Calculated properties

Compound, System, Method, Remark, Activation barrier for ferroelectric switching [meV per formula unit], "Reaction energy of polarization switching, E_final − E_initial, without dopant rearrangement [meV per formula unit]", Ps along c (ΔP/2) [μC/cm2]
polar o-Hf₀.₅Zr₀.₅O₂ with 6.25% of the cations replaced by La and 1.56% of the O sites left vacant as compensation, "(001) film, -3% biaxial strain, Hf₁₅Zr₁₅La₂O₆₃ SQS cell, homogeneous polarization switching via Pbcm with O crossing the cation planes", PBEsol, not checked against measurements, 104.0, 5.3, 63.3